Simulation summary

[rSCAN] lead hafnate in P4mm, #99: structural energy difference relative to the Pm-3m form = -24.72 meV atom⁻¹